TaRu$_3$ (space group #194), (0001)-oriented surface, t$_{film}$ = 6.5 Å; PBEsol; density of electronic states g(E) within roughly 0.2 eV on either side of the Fermi level: 1.210 states/eV per atom
LaRh$_2$Si$_2$ (space group #139), (100)-oriented surface, t$_{film}$ = 6.1 Å; WC; density of electronic states g(E) within roughly 0.2 eV on either side of the Fermi level: 0.734 states/eV per atom